DFT results

r²SCAN+rVV10 predicts that amorphous Hf87La13 oxynitride with 41% N (remark: a learned potential made the glass) has a mass density (ρ) of 9.445 g/cm^3, an elastic modulus of 145 GPa, an avg. CN of cations of 6.01, an average bond length of 2.188 Å and a formation energy E_f of -2.88 eV per atom.
r²SCAN with HSE06's shift predicts that amorphous TiO2-ZrO2-Nb2O5 (molar ratio 48:40.2:11.7) (remark: a learned potential made the glass) has a theoretical Tauc band gap of 4.12 eV and a n(633 nm) of 2.283.
r²SCAN with HSE06's shift predicts that amorphous In2O3-ZnO-SnO2 (40.3 mol% ZnO and 15.8 mol% SnO2, balance In2O3) (remark: a learned potential made the glass) has a n(633 nm) of 2.141.
r2SCAN predicts that amorphous Te51Si49 (remark: a learned potential made the glass) has a static relative permittivity εr of 11.8.
r2SCAN gives amorphous ZrO2-HfO2-BaO-Sc2O3 (molar ratio 57:21.8:17.6:3.6) (remark: a learned potential made the glass) a static relative permittivity εr of 19.4.
r²SCAN with HSE06's shift predicts that amorphous Ge29Te41S23Se7 (remark: a learned potential made the glass; this method failed a lab check: Tauc gap, between like materials) has a theoretical Tauc band gap of 0.825 eV.
HSE06 gives amorphous As30Ge20Te50 (remark: a learned potential made the glass) a theoretical band gap excluding tail states of 1.41 eV.
r²SCAN with HSE06's shift predicts that amorphous Hf54Zr46 oxynitride with 50% N (remark: a learned potential made the glass) has a theoretical Tauc band gap of 2.91 eV and a n(633 nm) of 2.565.
r²SCAN+rVV10 gives amorphous Si25Ge20Sn13Te42 (remark: a learned potential made the glass) a mass density (ρ) of 5.000 g/cm^3, an elastic modulus of 33.5 GPa, a mean number of nearest neighbours of 3.18, an average bond length of 2.653 Å and a formation energy E_f of 0.0261 eV per atom.
r2SCAN predicts that amorphous Hf45Nb31Zr24 oxide (remark: a learned potential made the glass) has a static relative permittivity εr of 23.1.
r²SCAN with HSE06's shift gives amorphous In2O3-doped SnO2 (21.2 mol% In2O3) (remark: a learned potential made the glass) a n(633 nm) of 2.097.
r2SCAN predicts that amorphous SiO2-P2O5-Al2O3 (molar ratio 75.8:15.5:8.7) (remark: a learned potential made the glass) has a static relative permittivity εr of 3.92.